Simulation summary

We ran r2SCAN+rVV10 on BeCdSSe [Pmm2, orthorhombic] and found that its m_e* is 0.21 m_e.
We ran AM05 on SnPb3SeTe3 [R3m, rhombohedral] (remark: doubtful: it includes the strain energy of another functional's geometry) and found that its heat of formation is -0.39 eV per atom.
When Hf2ZrNbN4 [P4mm, tetragonal] is calculated with hybrid DFT (HSE06), the heat of formation is -1.61 eV per atom.
When stannite Ag2CdSnSe4 (+4.5% (110) biaxial strain) is calculated with DFT-PBEsol, the min. optical phonon freq. at Γ (imag. as negative) is 32.28 1/cm.
When In3AsS2Se4 [Cm, monoclinic] (fixed Sb3AsS2Se4 cell) is calculated with BEEF-vdW, the computed bandgap is 0.53 eV.
We ran LDA (VWN) on Pt2CuLi [Fm-3m, cubic] (fixed Pt2CuZn cell) and found that its DOS near E_F (about ±0.2 eV) is 0.782 states/eV per atom and its Fermi velocity averaged over the Fermi surface is 3.529 10⁵ m/s.
We ran HSE03 on Ga2At3 [I41/amd] (remark: doubtful: the k-mesh, or the interpolation on it, may be too coarse) and found that its DOS near E_F (about ±0.2 eV) is 0.063 states/eV per atom.
When FeRh3Al2 [P4/mmm, tetragonal] (uniaxial [100] strain of -1.5%) is calculated with SevenNet-l3i5 (machine-learned potential), the average volume per atom is 13.3 Å^3/atom.
We ran optB86b-vdW on ScZrGa [P4/nmm, tetragonal] and found that its heat of formation is -0.40 eV per atom.
When K2LuInO4 [P2/m, monoclinic] is calculated with r2SCAN+D3(BJ), the heat of formation is -2.46 eV per atom.
We ran hybrid DFT (HSE06) on Nb8Ag [I4/mmm] (-0.5% biaxial strain in the (001) plane) and found that its average volume per atom is 17.8 Å^3/atom.
When La3AlO [Pm-3m] is calculated with optB88-vdW, the heat of formation is -1.48 eV per atom.